GaN, Fe in an interstitial position (Fe_i), most stable configuration of each charge state by DD-r2SCAN (remark: not checked against measurements) → relaxation volume at charge +2, Fermi level at the top of the valence band 12.4 Å^3, charge-state +2 relaxation volume, Fermi level pinned to the conduction band edge 24.5 Å^3, biaxial strain coefficient of the formation energy ((001) plane, tensile strain positive) in charge state +2, Fermi energy at the valence-band maximum -329 meV/%, minimum ∂E_form/∂ε over orientations, uniaxial tension along [100] with lateral relaxation, charge state +2, Fermi level at Ev -123 meV/%, strain coefficient of the formation energy (tension positive) for uniaxial loading along [100] with free lateral relaxation, most positive over orientations, charge +2, Fermi level at EV -105 meV/%
solid Ga(PMe3)Cl3, hypothetical P21/m molecular crystal with 2 formula units in the primitive cell, packing taken from the Al analog by rev-vdW-DF2 → calculated density 1.843 g cm⁻³, length of the crystallographic unique axis 10.204 Å, frequency of the lowest optical mode at the Γ point 36 cm-1
amorphous phase of In-Ga-Zn-O with 1:3:2 cation stoichiometry, O atom (bonded to 1 In and 3 Zn at 1.94 to 2.14 Å), non-defective cell, melt-quench realization 2 by HSE06 on r2SCAN geometries (remark: such values missed their lab check; a learned potential made the glass) → ¹⁷O quadrupole coupling constant (C_Q) -2.85 MHz
Te-doped InAs (F-43m, 6.25% of As sites substituted, 1.1×10²¹ cm⁻³), periodic impurity array (q = 0), undoped r2SCAN+rVV10 latt. params., w/o SOC by LAK on r2SCAN geometries (remark: not checked against measurements) → EF − EC (rigid-band approximation, undoped host at the same electron concentration) 1.318 eV, rigid-band DOS at EF of the host at the same n-type carrier concentration 5.4e+21 per eV per cm³
Au6 adsorbed on clean wurtzite ZnO(10-10), no chemical reaction with the support by rev-vdW-DF2 (remark: the same calculation in r2SCAN+rVV10 missed its lab check; a larger cell may hold a lower, longer shape) → energy of the heaped or upright form less the flat-lying form -0.12 eV
Cu(111) (clean surface), reaction [C5H7N2]* + Ru(tmm)(CO)3 → [C5H7N2]Ru(tmm)(CO)2* + CO (Ru(tmm)(CO)3 = tricarbonyl(trimethylenemethane)ruthenium) at a full inhibitor layer of 1,3-dimethylimidazol-2-ylidene (bound by IMe → C5H7N2* + ½ H2; 3.4 per nm²), less one molecule per cell,, supercell area of 1.48 nm² by r2SCAN+rVV10 (remark: not checked against measurements; from a constrained structure, not a true saddle) → energy of the transition state with respect to the separated reactants 2.67 eV, activation barrier from the adsorbed state 3.25 eV
the reaction Hf(NH2)Cl4* → HfCl4* + NH2* on Hf/N-terminated HfN(100) by RPBE//rev-vdW-DF2 (remark: this method puts whole depositions too far uphill; the program warned about an electronic state) → reaction energy with each species adsorbed separately 0.41 eV
bare W(110), reaction Ru(tmm)(CO)3 → C7H5O3Ru* + H* (by C-H scission; Ru(tmm)(CO)3 = tricarbonyl(trimethylenemethane)ruthenium), 1.13 nm² cell by r2SCAN+rVV10 (remark: this method missed its lab check on barriers) → energy of the transition state with respect to the separated reactants -5.78 eV
Ti_5 on fully CH3-terminated Si(111) (one CH3 on each top Si atom), lowest-energy geometry found, no chemical reaction with the support by DFT (PBEsol) (remark: the same calculation in r2SCAN+rVV10 missed its lab check; may include a change of the surface itself; rests on an intact structure that is metastable against reacting with the surface) → ΔE per atom relative to bulk metal 2.54 eV, Eb = (E_slab + n E_atom − E_cluster/slab)/n 3.28 eV, fragmentation energy into adsorbed clusters of 3 and 2 atoms 2.85 eV
Ru(0001) (clean surface), reaction HfCl4 → HfCl3* + Cl*, supercell area of 1.01 nm² by rev-vdW-DF2//r2SCAN+rVV10 (remark: not checked against measurements) → ΔE_rxn (separated reactants → adsorbed products) -2.41 eV
gaseous GeF2Cl2, name: dichlorodifluorogermane by binary-encounter-Bethe (BEB) theory on Hartree-Fock orbitals with an ωB97M-V threshold (remark: not checked against measurements) → incident electron energy at maximum ionization cross section 87 eV
NbAs (space group I4_1md), freestanding 0.69-nm-thick (100)-oriented thin film, slab of 4 atomic layers, ordered H adlayer (2.4 atoms/nm²) on the top surface, 300 K, transport along [010] by r2SCAN meta-GGA (remark: not checked against measurements; a slightly lower magnetic state may exist) → Sharvin conductance per width GSh/W at a Fermi-level offset of -0.2 eV 2.95 G₀/nm, Sharvin conductance per width GSh/W at a Fermi-level offset of -0.1 eV 3.16 G₀/nm, Sharvin conductance per width GSh/W at a Fermi-level offset of +0.1 eV 3.27 G₀/nm, Sharvin conductance per width GSh/W at a Fermi-level offset of +0.2 eV 3.15 G₀/nm
conversion of adsorbed HCOOH and adsorbed iodine into adsorbed HCOO and adsorbed HI on Mo(111) by harmonic transition-state theory on r2SCAN+rVV10//rev-vdW-DF2 (remark: the same calculation in rev-vdW-DF2 missed its lab check on barriers) → log10 of the forward reaction rate per site in s⁻¹ at unit coverages and 200 °C -2.5, log10 of the forward reaction rate per site in s⁻¹ at unit coverages and 300 °C 0.2, log10 of the forward reaction rate per site in s⁻¹ at unit coverages and 400 °C 2.0, log10 of the reverse rate constant in s⁻¹ at 300 °C, per site at unit coverages 12.0
the reaction Ti(NH2)Cl3* + H* → Ti(NH2)Cl2* + HCl* on N/Ti-terminated TiN(100) by rev-vdW-DF2 (remark: this method missed its lab check; freeing the products takes more than this barrier; only an estimate, as no saddle converged; a reactant or product has no intact minimum) → Ea relative to separately adsorbed reactants 2.11 eV
CsCl-type RhAl(110) with 6.0 N atoms/nm², randomly deposited and annealed, 2-sample average, 100 Å² lateral cell by r2SCAN meta-GGA (remark: some of the deposited atoms didn't stay) → avg. Al-N bond length, deposit–substrate 1.83 Å, avg. Rh-N bond length, deposit–substrate 2.13 Å
a-Al2O3 (7.2 OH/nm²), reaction GeCl4 → GeCl3* + Cl*, supercell area of 1.11 nm² by HSE06-D3(BJ)//r2SCAN+rVV10 (remark: r2SCAN+rVV10 missed its lab check on barriers; a lower path may exist; includes a surface proton's move; one patch of a glass that a learned potential made; the saddle may be that of another motion; the slab has a lower form) → activation barrier from the adsorbed state 0.91 eV
a shorted capacitor of wurtzite Al0.67Sc0.33N (0001) between Al(111) electrodes, 8 cation planes thick, ordered alloy with zigzag chains of the rarer cation, fcc Al strained to fit the film, abrupt single-domain model, with 1/3 H added for each outermost cation at its top interface, polarized away from the top interface by RPBE on r2SCAN+rVV10 geometries (remark: the same calculation in HSE06 missed its lab check; an electrode reconstructed) → electron Schottky barrier height with polarization pointing away from the interface 0.89 eV, conduction-band offset from the electrode Fermi level (P toward the interface) 1.04 eV, depth of the valence-band maximum below the electrode Fermi level (P away from the interface) 2.12 eV, φBp at the interface where P points from the film into the electrode 1.98 eV
InGaZnO4 in the amorphous phase, O atom (neighbours Ga at 1.96 Å (which has 4 O), Ga at 2.00 Å (4 O), Ga at 2.02 Å (5 O), In at 2.17 Å (5 O); 2.41 Å from the defect) at an O vacancy (charge +2; the missing O was bonded to 1 In, 2 Ga and 1 Zn; nearest metals In at 2.3 Å, Zn at 2.3 Å, Ga at 2.4 Å, Ga at 2.7 Å and Ga at 2.9 Å), 1 eV smearing, energy calibration from the experimental ZnO peak position by r2SCAN with a full core hole (remark: such values missed their lab check; a learned potential made the glass; includes a lasting rearrangement of the glass) → oxygen K-edge photoabsorption onset (defined by σ reaching 0.25 Mb) 532.84 eV, E_centroid (O K-edge XAS, 528–548 eV) 538.65 eV, O K-edge XAS peak position (1st of 3 peaks) 534.8 eV, energy of the 2nd of 3 peaks in the O K-edge XANES 538.0 eV, energy of the 3rd of 3 absorption maxima at the oxygen K edge 544.4 eV
clean Si-Co-Si trilayer-terminated CoSi2(111), Cl atom (bonded to Si and Co of the surface) of reacted ZrCl4 (split into Cl3Zr (on Co and Si) and Cl (on Co and Si)), areal coverage of 0.91 per square nanometer by PBEsol ΔSCF on r2SCAN+rVV10 geometries (remark: its lab check passed, but had no case like this; other products may be lower) → binding energy of the Cl 2p3/2 photoemission line (zero at the Fermi level, calibrated using one measured line) 198.91 eV
zinc blende SiGe (space group F-43m), C in an interstitial position (C_i), an ordered alloy, charge -1, spin 1/2, about Cs symmetry, nucleus: C with 2 Si at 1.78 Å and 1 Ge at 1.88 Å, part of the defect, 1.88 Å from the atom with the most spin by r2SCAN on HSE06 geometries (remark: rough, as it's sensitive to the k-mesh; in a test radical the isotropic part was over 25% off the all-electron value) → isotropic HFCC for ¹³C 7.90 MHz, b(¹³C) (where A∥ = a + 2b) 2.36 MHz
isolated neutral Y–I atom pair, head-on approach along the lowest potential curve found, at the stated c.m. energy by scalar-relativistic Hartree-Fock (remark: not checked against measurements) → minimum internuclear distance at a collision energy of 1000 eV 0.707 Å, minimum internuclear distance at a collision energy of 3000 eV 0.499 Å
aqueous-phase hydrolysis of the Si-O linkage by H3O⁺ in the Si(OH)3-OSiH3 cluster representing SiO2, 3 additional explicit H₂O, etchant at 1 mol L⁻¹, associative reaction path by r2SCAN-D4/SMD//B3LYP-D4 (remark: this method missed its lab check; probably too high, as the hydronium must stay beside the bond) → Gibbs free energy barrier at 25 °C (largest rise from the reactants or any preceding minimum) 81.3 kJ mol⁻¹, per-bond log10 TST rate (rate in s⁻¹) for 1 M etchant at T = 25 °C -1.5
WF6 adsorbed on Co(0001), with a full layer of H in fcc hollows, coverage 1.19 per nm², intact by r2SCAN+rVV10 → sum of the net atomic Bader charges over the adsorbate -0.18 e, change in work function on adsorption (ΔΦ) 0.56 eV, adsorbate magnetic moment, Hirshfeld spin analysis, magnitude 0.06 Bohr magnetons
aqueous reaction H3PO4 + H8O13Si8 (SMILES O[Si]12O[SiH]3O[SiH]4O[SiH]5O[SiH](O3)O[SiH](O[SiH](O5)O[SiH](O4)O1)O2) → H11O17PSi8 (SMILES O=P(O)(O)O[Si]1(O)O[SiH]2O[SiH]3O[SiH](O)O[SiH]4O[SiH](O3)O[SiH](O2)O[SiH](O4)O1), purely implicit solvation in pure water, undissociated molecules at 1 M by r2SCAN-D4/SMD//B3LYP-D4 (remark: checked against only a few measurements) → Gibbs free energy of reaction at 25 °C 21.9 kJ mol⁻¹
wurtzite AlN with Be on 4.17% of the cation sites and O on 4.17% of the anion sites, single-domain, fully relaxed Al46Be2N46O2 supercell, one special quasi-random structure by r2SCAN+rVV10 (remark: not checked against measurements) → piezoelectric stress coefficient e33 1.53 C m⁻², piezoelectric stress coefficient e31 -0.53 C m⁻², piezoelectric stress coefficient e15 -0.28 C m⁻², substrate-clamped piezoelectric coefficient (e31,f) -0.95 C m⁻²
tetragonal (P42/nmc) ZrO2 with Mn on 6.25% of the cation sites and compensating vacancies on 3.12% of the O sites, stress-free, one quasi-random Zr30Mn2O62 cell by r2SCAN meta-GGA (remark: the same calculation in r2SCAN+rVV10 missed its lab check) → energy relative to the polar o-phase (Pca2_1) -3.9 meV per formula unit
H-free amorphous silicon oxycarbide with 9 at.% C (Si42C10O64 model), reaction Si-O + HCl → Si-Cl + H-O of one molecule with one Si-O bond, attack on Si bonded to 3 O and 1 C, cleaving one 1.7 Å bond to O that bridges 2 Si at 125°, site chosen for low TS energy by r2SCAN+rVV10 (remark: the glass is a bond-switching model) → change in zero-point energy on forming the prereaction complex from the gas-phase molecule and the empty glass 0.04 eV, zero-point energy correction to the transition-state energy relative to the free gas and the empty glass 0.04 eV, ZPE(products) − ZPE(free reactant molecule) − ZPE(empty glass) 0.16 eV
amorphous In-Ga-Zn oxide (In:Ga:Zn = 10:1:1), O atom (bonded to 3 In and 1 Zn; 3.89 Å from the defect) at an O vacancy (charge +2; the missing O was bonded to 3 In and 1 Zn; nearest metals In at 2.5 Å, In at 2.5 Å, In at 2.6 Å, Zn at 2.7 Å and In at 3.3 Å) by r2SCAN meta-GGA (remark: such values missed their lab check; a learned potential made the glass) → ¹⁷O quadrupole coupling constant (C_Q) 1.73 MHz, η (EFG) 0.45
gaseous ZrF2(NMe2)2, name: bis(dimethylamido)difluorozirconium by ωB97M-V//ωB97X-D3(BJ) → E(cation, optimized) − E(cation, neutral geometry) -0.71 eV
gaseous Te(vinyl)2, name: divinyltellurium by ωB97M-V//ωB97X-D3(BJ) → E(cation, optimized) − E(cation, neutral geometry) -0.14 eV
aqueous cleavage of the Si-Si bond of SiH2-SiH2 in the ring SiH2(SiH2)5 (a cluster model of amorphous silicon) by water, microsolvated by 3 additional waters, in pure water, associative channel by ωB97M-V/SMD//B3LYP-D4 (remark: this method missed its lab check; the change with temperature is unreliable) → Gibbs free energy barrier at 80 °C (largest rise from the reactants or any preceding minimum) 139.4 kJ mol⁻¹, decadic logarithm of the Eyring–Polanyi rate per bond in s⁻¹ at 80 °C in neat water -7.8, Gibbs free energy barrier at 160 °C (largest rise from the reactants or any preceding minimum) 153.1 kJ mol⁻¹, decadic logarithm of the Eyring–Polanyi rate per bond in s⁻¹ at 160 °C in neat water -5.5
an isolated pair of neutral Sc and Hf atoms, lowest electronic state found, relative to the separate atoms by scalar-relativistic ωB97M-V (remark: not checked against measurements) → E_int at R = 0.3 Å 8568.9 eV, E_int at R = 0.35 Å 5708.6 eV, E_int at R = 0.4 Å 3905.4 eV, E_int at R = 0.45 Å 2718.6 eV, E_int at R = 0.5 Å 1938.7 eV, E_int at R = 0.6 Å 1058.7 eV